DFT (PBEsol) gives Sn2Te5 (100) (space group C2/m, No. 12) (5.8 Å film) a calculated bandgap of 0.79 eV. hybrid DFT (HSE06) gives Ti6CN2 (space group P4_2/mnm, No. 136) (remark: doubtful: it includes the strain energy of another functional's geometry) a formation energy from the elements of -1.22 eV per atom.